Computed values

## orthorhombic TiAl3 (titanium trialuminide) in Pmmm
HSE06 results
N(E) within ~0.2 eV of EF: 0.359 states/eV per atom

## rhombohedral Y2RuNi3 in R-3m
TM results
N(E) within ~0.2 eV of EF: 0.880 states/eV per atom

## orthorhombic ordered Mg0.75Hg0.25O in Pmm2
LDA results
N(E) within ~0.2 eV of EF: 0.040 states/eV per atom

## rhombohedral SrMgInZn in R3m
WC results
N(E) within ~0.2 eV of EF: 0.568 states/eV per atom
average vF: 5.048 10⁵ m/s

## cubic Ca3MgO in Pm-3m
WC results
N(E) within ~0.2 eV of EF: 0.604 states/eV per atom

## orthorhombic Ti3Zn2Cd in Cmmm
PBEsol results
N(E) within ~0.2 eV of EF: 1.105 states/eV per atom
degree of spin polarisation around EF: -14.45 %
G_VRH: 40.58 GPa
Hill-averaged Young's modulus: 108.5 GPa
maximum spin magnetic moment on a single atom: 0.384 Bohr magnetons
VRH Poisson's ratio: 0.336

## trigonal MgYIr2Ga2 in P-3m1, -2% biaxial strain in the (0001) plane
BLYP results
N(E) within ~0.2 eV of EF: 0.322 states/eV per atom

## hexagonal ordered Mg2PtIn0.5Al0.5 in P-6m2
LDA results
N(E) within ~0.2 eV of EF: 0.312 states/eV per atom

## tetragonal ScPt6Zn in P4/mmm
BEEF-vdW results
N(E) within ~0.2 eV of EF: 0.850 states/eV per atom

## tetragonal Hf2GaSb3 in P-4m2
HSE06 results
N(E) within ~0.2 eV of EF: 0.289 states/eV per atom

## orthorhombic VWIrAu in Pmmm
PBEsol results
N(E) within ~0.2 eV of EF: 0.688 states/eV per atom
average vF: 3.876 10⁵ m/s
G_VRH: 145.8 GPa
Hill-averaged Young's modulus: 374.0 GPa
ħω_p (directional average): 5.209 eV
direction-averaged ρλ: 9.871 10⁻¹⁶ Ω m²

## orthorhombic Sc4AsSe3 in Cmmm, +3% biaxial strain in the (001) plane, other dimensions held
LDA results
N(E) within ~0.2 eV of EF: 0.538 states/eV per atom

## orthorhombic RuIr5 in Cmmm, +2% biaxial strain in the (001) plane
WC results
N(E) within ~0.2 eV of EF: 0.917 states/eV per atom

## orthorhombic Pb2MnO3 in Immm
PBEsol+U results
remark: not the ground state
N(E) within ~0.2 eV of EF: 0.154 states/eV per atom
degree of spin polarisation around EF: 2.01 %
maximum spin magnetic moment on a single atom: 3.904 Bohr magnetons

## hexagonal Ti2CuC in P63/mmc
r2SCAN results
N(E) within ~0.2 eV of EF: 0.902 states/eV per atom

## CuSnSb in Pmn21
r²SCAN+rVV10 results
N(E) within ~0.2 eV of EF: 0.377 states/eV per atom